Task: estimate the r²SCAN result for SrCaBiF2 (space group I4mm).
Answer: unscreened plasma energy of the conduction electrons 4.61 eV, unscreened plasma energy (minimum over polarisation directions) 0.06 eV, lowest bulk plasmon energy 2.61 eV, width Δ(ħω) of the transparency band above the plasmon 0.92 eV, localized surface plasmon resonance quality factor −ε$_{1}$/ε$_{2}$ at 633 nm 2.7 and total solar absorptance of an opaque surface 42 %